DFT results

substitutional N at the O site in a-InGaZnO with In:Ga:Zn = 4:2:3, at an O site originally bonded to In at 2.05 Å, In at 2.10 Å, In at 2.11 Å; HISS (remark: a learned potential made the glass; not checked against measurements, and a related check on crystals missed; a single hole may be bound too weakly; one site in one model); effective correlation energy U_eff 1.50 eV
TaSi₂ [P6₂22], Mo substituting for Ta at the (0001) stacking fault, with a shift of 1/6[2-1-10]; r²SCAN (remark: not checked against measurements); E_seg at the site nearest the fault plane, negative for binding 0.027 eV; ΔE_seg (most favorable site near the fault, negative = segregation favored) -0.047 eV; change in fault energy per 1% of sites, estimated for a dilute random solid solution -1.0 mJ/m²
a-HfO₂ (6.7 OH/nm²), full inhibitor layer of CF3COOH (bound by CF3COOH + OH* → C2O2F3* + H2O), 1.19 nm² cell, 4.2 molecules per nm²; r2SCAN+rVV10 (remark: this method missed its lab check on layers' densities and losses; one patch of a glass that a learned potential made); total reaction energy of the layer divided by its number of molecules -0.69 eV; reaction energy for returning the most weakly bound molecule to the layer -0.21 eV
vapor-phase ligand metathesis of MoO₂F₂ with Al(C₂H₅)₃ giving MoO₂(C₂H₅)F and Al(C₂H₅)₂F; PW6B95-D3(BJ)//ωB97X-D3(BJ) (remark: not checked against measurements); ΔH_rxn at 298 K -91.0 kJ/mol
CH₃OH* dissociation into CH₃* and OH* on the Al-terminated θ-CuAl₂(001) surface; rev-vdW-DF2 (remark: this method missed its lab check); E_a from the adsorbed reactant 1.14 eV; transition-state energy relative to the gas-phase reactant 0.34 eV
initially clean W(110) with 3.5 H atoms added per nm², recoil ejection of H from the surface, kick along the outward normal to the H atom, which has 3 H-W bonds to the surface and is outermost, 0.85 nm² cell at 0 K; r2SCAN molecular dynamics (remark: this method missed its lab check on differences between elements' cohesive energies); threshold energy for recoil ejection 3.26 eV; threshold recoil energy as a multiple of the removal energy without relaxation 1.01
a-InGaZnO₄ (low density, 4.75 g/cc), O atom (bonded to 1 In, 1 Ga and 1 Zn at 1.87 to 2.20 Å), defect-free, quenched sample 7; HSE06 on r2SCAN geometries (remark: such values missed their lab check; a learned potential made the glass); electric quadrupole coupling constant C_Q of the O-17 nucleus -3.05 MHz
HfO2/nitrided SiO2 on Si(001), O atom (bonded to 2 Si at 1.62 to 1.63 Å with an angle of 133°; 1.6 Å into the amorphous SiO2 from the SiO2/HfO2 interface nearest the channel's upper face) in a stack; PBEsol ΔSCF on HSE06 geometries (remark: atoms' shifts narrowly missed their lab check; one small model of the interface); O 1s binding energy minus its mean inside the amorphous SiO₂ on the top side of the channel 0.01 eV; initial-state contribution to the O 1s core-level shift relative to the mean line position inside the amorphous SiO₂ on the upper face of the channel -0.01 eV; screening contribution to the O 1s binding-energy shift, referenced to the average inside the amorphous SiO₂ on top of the channel 0.02 eV
AlH(CH₃)₂Br* + ScBr₂* -> AlH(CH₃)Br* + Sc(CH₃)Br₂* on Al/Sc-terminated Al₃Sc (111); RPBE//rev-vdW-DF2 (remark: this method puts whole depositions too far uphill); surface reaction energy ΔE, each adsorbate in its own cell -0.02 eV
CHC(a) → C2(a) + H(a) on TiN(100)-N/Ti; rev-vdW-DF2; TS C···H distance (bond cleavage) 1.33 Å; ν‡ (magnitude of the imaginary frequency, fixed slab) 1087 1/cm; Bader charge on the adsorbate in the transition state (net) -0.77 e; E_ZPE(TS) − E_ZPE(IS) -0.15 eV
decomposition Al(CH₃)₃Br* → Al(CH₃)₃* + Br* over Al-terminated γ-TiAl(110); r2SCAN+rVV10//rev-vdW-DF2 (remark: this method puts whole depositions too far uphill; the slab's lower magnetic state isn't used); surface reaction energy ΔE, each adsorbate in its own cell -0.41 eV
fragmentation of a C6 chain adsorbed on Rh(111) into surface-bound CCCC and C2, chain-C6: a chain of bare carbon atoms; RPBE//rev-vdW-DF2 (remark: not checked against measurements); surface reaction energy ΔE, each adsorbate in its own cell 0.35 eV